Calculations on V3B4 in Immm (uniaxial strain ε = +2% along [100]) with r2SCAN (remark: without LO-TO splitting) yield a highest phonon wavenumber at q = 0 (without LO–TO splitting) of 904 cm^-1. With BLYP, we obtain for LaScS3 in Cmcm an average volume per atom of 23.5 Å^3/atom.